Au2ScMg [Fm-3m], (110) surface plane, 11.7 Å thin film; HSE12s (remark: doubtful: it includes the strain energy of another functional's geometry); specific surface energy: 1.1 J m⁻²
InAgAu2Sb [P3m1], (11-20) surface plane, 8.6 Å thin film; LDA (remark: doubtful: it includes the strain energy of another functional's geometry); specific surface energy: 0.7 J m⁻²
Zn2SiF8 [C2/m], (001) surface plane, 8.5 Å thin film; mBEEF (remark: doubtful: it includes the strain energy of another functional's geometry); specific surface energy: 0.2 J m⁻²
TiVMoCo [F-43m], (110) surface, 6.3 Å film; HISS (remark: doubtful: it includes the strain energy of another functional's geometry); specific surface energy: 3.1 J m⁻²
SnPd2Ti2 [R-3m], (10-11) surface plane, 11.1 Å thin film; MACE-MPA-0 (machine-learned potential); specific surface energy: 1.5 J m⁻²
In3RhIr2Mg3 [P-62m], (10-10) surface plane, 19.9 Å thin film; SevenNet-0 (machine-learned potential); specific surface energy: 1.1 J m⁻²
In2HfCl2Br4 [C2/m], (110) surface, 11.7 Å film; HSE06; specific surface energy: 0.0 J m⁻²
AcAt3 [P63/m], (0001) surface, 7.4 Å film; sX-LDA (remark: doubtful: it includes the strain energy of another functional's geometry); specific surface energy: 0.4 J m⁻²
InY5Te4 [I4/m], (100) surface plane, 9.6 Å thin film; PET-OMAD-S (machine-learned potential); specific surface energy: 0.8 J m⁻²
Pd2LaSbP [P4/nmm], (100) surface plane, 4.5 Å thin film; PBEsol; specific surface energy: 1.0 J m⁻²
MgCa2O3 [P-3m1], (11-20) surface plane, 9.7 Å thin film; HSE06; specific surface energy: 1.5 J m⁻²
CrGa2Sb2 [Ibam], (010) surface, 17.5 Å film; PBEsol; specific surface energy: 0.5 J m⁻²
ZnBeS2 [Pna21], (100) surface plane, 12.4 Å thin film; LDA (remark: doubtful: it includes the strain energy of another functional's geometry); specific surface energy: 0.7 J m⁻²
RuKTeO6 [P312], (11-20) surface plane, 7.8 Å thin film; r2SCAN (remark: not the ground state); specific surface energy: 0.6 J m⁻²
Sn4In2NiSc2 [Cmmm], (110) surface plane, 12.4 Å thin film; HSE06 (remark: doubtful: it includes the strain energy of another functional's geometry); specific surface energy: 0.9 J m⁻²
HgSrO2 [R-3m], (11-20) surface plane, 11.5 Å thin film; r2SCAN; specific surface energy: 0.6 J m⁻²
Zn2CdRb2O4 [C2/m], (110) surface plane, 6.5 Å thin film; PBEsol (remark: doubtful: the reference from which the result counts may be unsound); specific surface energy: 0.5 J m⁻²
YScN2 [C2/m], (010) surface, 5.0 Å film; r2SCAN; specific surface energy: 2.8 J m⁻²
CaLa2Zn [P4mm], (110) surface, 12.9 Å film; r2SCAN; specific surface energy: 0.7 J m⁻²
Ga2Au2Y [P4/nmm], (100) surface plane, 4.3 Å thin film; HSE06 (remark: doubtful: it includes the strain energy of another functional's geometry); specific surface energy: 1.0 J m⁻²
Nb2Cu3Al [P63/mmc], (10-10) surface, 8.5 Å film; r2SCAN; specific surface energy: 2.1 J m⁻²
WHfMn2O8 [Cmmm], (010) surface plane, 3.5 Å thin film; HSEsol (remark: not the ground state; doubtful: it includes the strain energy of another functional's geometry); specific surface energy: 0.5 J m⁻²
MoScB2 [Amm2], (010) surface plane, 6.5 Å thin film; r2SCAN; specific surface energy: 3.2 J m⁻²
Ti5ZrC6 [C2/m], (010) surface plane, 4.6 Å thin film; r2SCAN; specific surface energy: 3.9 J m⁻²